{"compound": "NiZnSi", "space_group": "P42/mmc", "method": "SevenNet-0 (machine-learned potential)", "elastic modulus C44 [GPa]": 26.35, "Poisson's ratio (Voigt–Reuss–Hill average)": 0.400, "longitudinal wave velocity of the polycrystalline aggregate [km s⁻¹]": 5.119, "transverse elastic wave velocity in the polycrystal [km s⁻¹]": 2.091, "Debye temperature ΘD from the average sound velocity [K]": 290.8}
{"compound": "tetragonal Mo5Nb", "space_group": "P4/mmm", "method": "PET-MAD-S 1.6 (machine-learned potential)", "elastic modulus C44 [GPa]": 81.10, "Poisson's ratio (Voigt–Reuss–Hill average)": 0.274, "longitudinal wave velocity of the polycrystalline aggregate [km s⁻¹]": 5.412, "transverse elastic wave velocity in the polycrystal [km s⁻¹]": 3.021, "Debye temperature ΘD from the average sound velocity [K]": 396.4}
{"compound": "tetragonal CuLa2", "space_group": "I4/mcm", "method": "PET-OMat-S (machine-learned potential)", "elastic modulus C44 [GPa]": 13.71, "Poisson's ratio (Voigt–Reuss–Hill average)": 0.369, "longitudinal wave velocity of the polycrystalline aggregate [km s⁻¹]": 2.808, "transverse elastic wave velocity in the polycrystal [km s⁻¹]": 1.278, "Debye temperature ΘD from the average sound velocity [K]": 140.6}
{"compound": "trigonal In3Ga5N8", "space_group": "P3m1", "method": "PET-OMAD-S (machine-learned potential)", "elastic modulus C44 [GPa]": 59.31, "Poisson's ratio (Voigt–Reuss–Hill average)": 0.297, "empirically estimated Vickers hardness [GPa]": 10.98, "longitudinal wave velocity of the polycrystalline aggregate [km s⁻¹]": 6.241, "transverse elastic wave velocity in the polycrystal [km s⁻¹]": 3.350, "Debye temperature ΘD from the average sound velocity [K]": 474.9}
{"compound": "trigonal Sn3Ge8Si", "space_group": "P3m1", "method": "optB88-vdW", "elastic modulus C44 [GPa]": 26.84, "Poisson's ratio (Voigt–Reuss–Hill average)": 0.236, "empirically estimated Vickers hardness [GPa]": 4.710, "longitudinal wave velocity of the polycrystalline aggregate [km s⁻¹]": 4.268, "transverse elastic wave velocity in the polycrystal [km s⁻¹]": 2.508, "Debye temperature ΘD from the average sound velocity [K]": 276.1}
{"compound": "tetragonal CoFe2Ge", "space_group": "P4/mmm", "method": "PET-OMat-S (machine-learned potential)", "elastic modulus C44 [GPa]": 78.51, "Poisson's ratio (Voigt–Reuss–Hill average)": 0.347, "longitudinal wave velocity of the polycrystalline aggregate [km s⁻¹]": 5.069, "transverse elastic wave velocity in the polycrystal [km s⁻¹]": 2.452, "Debye temperature ΘD from the average sound velocity [K]": 359.9}
{"compound": "tetragonal Al2AuTi", "space_group": "P4/mmm", "method": "SevenNet-0 (machine-learned potential)", "elastic modulus C44 [GPa]": 31.90, "Poisson's ratio (Voigt–Reuss–Hill average)": 0.383, "longitudinal wave velocity of the polycrystalline aggregate [km s⁻¹]": 4.801, "transverse elastic wave velocity in the polycrystal [km s⁻¹]": 2.091, "Debye temperature ΘD from the average sound velocity [K]": 277.6}
{"compound": "trigonal Zn4Be4S7Se", "space_group": "P3m1", "method": "PET-OMat-S (machine-learned potential)", "elastic modulus C44 [GPa]": 37.16, "Poisson's ratio (Voigt–Reuss–Hill average)": 0.262, "longitudinal wave velocity of the polycrystalline aggregate [km s⁻¹]": 6.112, "transverse elastic wave velocity in the polycrystal [km s⁻¹]": 3.472, "Debye temperature ΘD from the average sound velocity [K]": 441.0}
{"compound": "tetragonal OsBeSi", "space_group": "I4mm", "method": "PET-OMat-S (machine-learned potential)", "elastic modulus C44 [GPa]": 199.7, "Poisson's ratio (Voigt–Reuss–Hill average)": 0.212, "longitudinal wave velocity of the polycrystalline aggregate [km s⁻¹]": 6.552, "transverse elastic wave velocity in the polycrystal [km s⁻¹]": 3.960, "Debye temperature ΘD from the average sound velocity [K]": 577.6}
{"compound": "trigonal Al2Ga3InN6", "space_group": "P3m1", "method": "PET-OMat-S (machine-learned potential)", "elastic modulus C44 [GPa]": 85.04, "Poisson's ratio (Voigt–Reuss–Hill average)": 0.248, "empirically estimated Vickers hardness [GPa]": 15.03, "longitudinal wave velocity of the polycrystalline aggregate [km s⁻¹]": 7.484, "transverse elastic wave velocity in the polycrystal [km s⁻¹]": 4.331, "Debye temperature ΘD from the average sound velocity [K]": 624.3}
{"compound": "tetragonal Al4Ti", "space_group": "I4/mmm", "method": "PET-OMAD-S (machine-learned potential)", "elastic modulus C44 [GPa]": 34.22, "Poisson's ratio (Voigt–Reuss–Hill average)": 0.304, "longitudinal wave velocity of the polycrystalline aggregate [km s⁻¹]": 6.462, "transverse elastic wave velocity in the polycrystal [km s⁻¹]": 3.431, "Debye temperature ΘD from the average sound velocity [K]": 452.5}
{"compound": "hexagonal GaAl2PdSr2", "space_group": "P-6m2", "method": "PET-OMat-S (machine-learned potential)", "elastic modulus C44 [GPa]": 23.74, "maximum phonon frequency at Γ (simulation cell) [cm⁻¹]": 290.9, "mixing enthalpy with respect to P-6m2 Sr2PdGa3 and P-6m2 Sr2PdAl3 [meV/atom]": -23.97, "Poisson's ratio (Voigt–Reuss–Hill average)": 0.285, "longitudinal wave velocity of the polycrystalline aggregate [km s⁻¹]": 4.142, "transverse elastic wave velocity in the polycrystal [km s⁻¹]": 2.270}
{"compound": "PbMgSeTe", "space_group": "R3m", "method": "PET-MAD-S 1.6 (machine-learned potential)", "elastic modulus C44 [GPa]": 25.84, "Poisson's ratio (Voigt–Reuss–Hill average)": 0.281, "longitudinal wave velocity of the polycrystalline aggregate [km s⁻¹]": 3.444, "transverse elastic wave velocity in the polycrystal [km s⁻¹]": 1.902, "Debye temperature ΘD from the average sound velocity [K]": 208.4}
{"compound": "hexagonal IrCsTe2", "space_group": "P63/mmc", "method": "PET-MAD-S 1.6 (machine-learned potential)", "elastic modulus C44 [GPa]": 20.56, "Poisson's ratio (Voigt–Reuss–Hill average)": 0.281, "longitudinal wave velocity of the polycrystalline aggregate [km s⁻¹]": 3.074, "transverse elastic wave velocity in the polycrystal [km s⁻¹]": 1.698, "Debye temperature ΘD from the average sound velocity [K]": 179.1}
{"compound": "BaLuPd2P2", "space_group": "P-3m1", "method": "PET-OMat-S (machine-learned potential)", "elastic modulus C44 [GPa]": 32.01, "Poisson's ratio (Voigt–Reuss–Hill average)": 0.340, "longitudinal wave velocity of the polycrystalline aggregate [km s⁻¹]": 4.110, "transverse elastic wave velocity in the polycrystal [km s⁻¹]": 2.024, "Debye temperature ΘD from the average sound velocity [K]": 243.9}
{"compound": "tetragonal SnCdAg2Te4", "space_group": "I-42m", "method": "GGA-PBEsol", "elastic modulus C44 [GPa]": 19.17, "Poisson's ratio (Voigt–Reuss–Hill average)": 0.364, "longitudinal wave velocity of the polycrystalline aggregate [km s⁻¹]": 3.212, "transverse elastic wave velocity in the polycrystal [km s⁻¹]": 1.486, "Debye temperature ΘD from the average sound velocity [K]": 155.7}